amorphous InGaZnO4 of low density (4.75 g/cm³), Zn atom (bonded to 4 O; 3.52 Å from the defect) at an O vacancy (charge +2; the missing O was bonded to 1 In, 1 Ga and 1 Zn; nearest metals Zn at 1.7 Å, In at 2.3 Å, Ga at 2.3 Å, Ga at 3.3 Å and Zn at 3.5 Å); HSE06 on r2SCAN geometries (remark: such values missed their lab check; a learned potential made the glass); quadrupole coupling C_Q of ⁶⁷Zn -33.1 MHz